DFT results

compound & symmetry & case & theory & result \\
\hline
strontium calcium niobium oxide (Sr$_2$CaNbO$_6$) & P2$_1$/c, monoclinic & - & HSE & electronic DOS in a window of about ±0.4 eV centered on the Fermi energy 0.604 states/eV per atom \\
selenium dioxide & Pmc2$_1$, orthorhombic & Pb substitutional on Se (site 2 of 2), doped with 6.25% lead & DD-r²SCANH+SOC & calculated E$_{LUMO}$ − E$_{HOMO}$ 2.815 eV \\